Compound; Space group; System; Theory; Remark; Result
Zr2TiSi2; P4/mbm; -; DFT (LDA); -; density of states within about 0.2 eV of the Fermi level 1.016 states/eV per atom
Ga2S2Te; R-3m; freestanding sheet, thickness 1 layer; r2SCAN-L; -; density of states within about 0.2 eV of the Fermi level 0.233 states/eV per atom
Hf5Zn(110) surface; P4/mmm; d_slab = 6.7 Å; DFT (PBEsol); -; density of states within about 0.2 eV of the Fermi level 1.358 states/eV per atom
TiV2(10-10) surface; P63/mmc; d_slab = 4.3 Å; DFT (PBEsol); -; density of states within about 0.2 eV of the Fermi level 1.539 states/eV per atom
Fe5Pt; R-3m; -; hybrid DFT (HSE06); not the ground state; "density of states within about 0.2 eV of the Fermi level 0.500 states/eV per atom; spin polarisation near the Fermi level -60.29 %; largest spin moment on one atom 3.453 μB"
CrMnIrSi; F-43m; (110) surface, 4.1 Å film; DFT (PBEsol); -; "density of states within about 0.2 eV of the Fermi level 1.012 states/eV per atom; spin polarisation near the Fermi level 6.38 %; largest spin moment on one atom 3.840 μB"
TiRu6Si5(010) surface; Cmmm; d_slab = 6.2 Å; DFT (r2SCAN); -; density of states within about 0.2 eV of the Fermi level 0.453 states/eV per atom
Zr2PtSi2; Immm; -; hybrid DFT (HSE06); -; density of states within about 0.2 eV of the Fermi level 0.409 states/eV per atom
MgMnSi; P4/nmm; -; DFT (r2SCAN); -; "density of states within about 0.2 eV of the Fermi level 0.526 states/eV per atom; spin polarisation near the Fermi level -21.33 %; largest spin moment on one atom 2.670 μB"
SrLaGe4(100) surface; I-4m2; d_slab = 6.7 Å; hybrid DFT (HSE06); -; density of states within about 0.2 eV of the Fermi level 0.378 states/eV per atom
ordered Sr0.5Ca0.5AuZn(11-20) surface; P-3m1; d_slab = 4.5 Å; r2SCAN+SOC; -; density of states within about 0.2 eV of the Fermi level 0.573 states/eV per atom
CoTi2S4(010) surface; C2/m; d_slab = 6.6 Å; hybrid DFT (HSE06); -; density of states within about 0.2 eV of the Fermi level 0.320 states/eV per atom